{"compound": "hydroxylated (-111) surface of monoclinic HfO2 with 2.3 terminal OH/nm² and 2.3 bridging OH/nm²", "system": "band of the C-H stretch of CH3 bonded to C (the higher in wavenumber of 2 such; one mode per cell) at the reacting site after the step O-H* + AlEt3 → O-AlEt2* + C2H6, in-plane cell area of 1.3 nm²", "method": "DFT (PBEsol)", "remark": "not checked against measurements; the product may have lower forms; rough, from few k-points", "infrared intensity (per cell, summed over both in-plane directions) [km/mol]": 10}
{"compound": "clean (0001) surface of ruthenium", "system": "band of the C-H stretch of CH3 bonded to Al and Ru (one mode per cell) at the reacting site after the step AlMe3 → AlMe2* + Me*, in-plane cell area of 1.0 nm²", "method": "rev-vdW-DF2", "remark": "not checked against measurements; the product may have lower forms", "infrared intensity (per cell, field normal to the surface) [km/mol]": 5.4}
{"compound": "amorphous InGaZnO4 surface model (OH coverage = 6.9 nm⁻²)", "system": "band of the antisymmetric C-H stretch of CH3 bonded to Sn (4 modes per cell) at the reacting site after the step O-SnMe3* + H2O → O-SnMe2(OH)* + CH4 (earlier: SnMe4 binds at O-H and loses Me as CH4), in-plane cell area of 1.2 nm²", "method": "DFT (PBEsol)", "remark": "not checked against measurements; one small patch, and a learned potential made the glass; another conformer than in r2SCAN+rVV10; the product may have lower forms", "infrared intensity (per cell, field normal to the surface) [km/mol]": 1.4}
{"compound": "(101)-oriented alpha-cristobalite SiO2 with 4.9 Q3 Si-OH surface sites per nm²", "system": "band of the Si-O stretch of OH bonded to Si (mixed with the bend of OH bonded to Si; motion of the slab's own bonds; 6 modes per cell) at the reacting site before the step O-SiMe3* + Si2Cl6 → O-Si(SiCl3)Cl2* + SiMe3Cl (earlier: SiMe3(NMe2) binds at O-H and loses NMe2 as HNMe2; SiCl3 = trichlorosilyl), in-plane cell area of 1.6 nm²", "method": "DFT (PBEsol)", "remark": "not checked against measurements", "infrared intensity (per cell, field normal to the surface) [km/mol]": 380}
{"compound": "clean Si(001)-(2×1) surface", "system": "band of the Ge-H stretch of GeH bonded to three Si (one mode per cell) at the reacting site after the step H2O(g) → OH* + H* (at neighbouring atoms of two dimers in one row (bare Ge and bare Ge)), in-plane cell area of 2.4 nm²", "method": "rev-vdW-DF2", "remark": "not checked against measurements; the product may have lower forms", "infrared intensity (per cell, field normal to the surface) [km/mol]": 17}
{"compound": "(0001) face of beta-Si3N4 carrying 6.0 NH2 sites and 6.0 NH sites per nm²", "system": "band of the Si-N stretch of NH2 bonded to Si (mixed with the motion of the slab's own bonds; 6 modes per cell) at the reacting site before the step N-H* + HfBr4 → N-HfBr3* + HBr, in-plane cell area of 1.5 nm²", "method": "DFT (PBEsol)", "remark": "not checked against measurements", "infrared intensity (per cell, field normal to the surface) [km/mol]": 83}